C4H12I4N2 (P-1) by r2SCAN+rVV10 -> directionally averaged hole effective mass (harmonic mean) 1.321 mₑ
Ge3STe2 (Cm) by DFT-r2SCAN -> directionally averaged hole effective mass (harmonic mean) 0.257 mₑ, Hill shear modulus 17.11 GPa, isotropic Young's modulus in the Voigt–Reuss–Hill (VRH) scheme 43.29 GPa, Poisson's ratio (Voigt–Reuss–Hill average) 0.265, longitudinal acoustic velocity (polycrystalline average) 3.153 km/s
Pb2Lu2O5 (P4/mmm), on the lattice of Ba2Lu2O5 by DFT (LDA) -> directionally averaged hole effective mass (harmonic mean) 0.624 mₑ
PbMoO4 (I4_1/amd), on the lattice of BaMoO4 by r2SCAN+rVV10 -> directionally averaged hole effective mass (harmonic mean) 0.818 mₑ
KLiZn3O4 (Cm), +0.5% biaxial strain in the (001) plane by SG4 -> directionally averaged hole effective mass (harmonic mean) 1.026 mₑ
Ag4TiTe4 (I-42m) by DFT-PBEsol -> directionally averaged hole effective mass (harmonic mean) 0.699 mₑ
ordered RbMg0.5Cd0.5F3 (Fm-3m), +1% biaxial strain in the (001) plane by DFT-HSE06 (remark: doubtful: two programs disagree under PBEsol) -> directionally averaged hole effective mass (harmonic mean) 7.609 mₑ
KAg2AsCl6 (R-3) by DFT-r2SCAN (remark: doubtful) -> directionally averaged hole effective mass (harmonic mean) 2.759 mₑ
ordered Ba0.2Ca0.8Te0.6Se0.4 (Cm) by DFT-r2SCAN -> directionally averaged hole effective mass (harmonic mean) 0.421 mₑ
Cs2CaZn2S4 (C2/m), +2% uniaxial strain along [010] by r2SCAN+D3(BJ)-ATM -> directionally averaged hole effective mass (harmonic mean) 0.972 mₑ, E(ε) − E(0) 1.964 meV/atom, tension-positive uniaxial stress 1.184 GPa
CdZn5S6 (R3) by SOGGA -> directionally averaged hole effective mass (harmonic mean) 0.410 mₑ
Li2GeTe3 (Cm), Cm order by DFT-PBEsol -> directionally averaged hole effective mass (harmonic mean) 0.732 mₑ, energy relative to the ordered Imm2 structure 24.14 meV/atom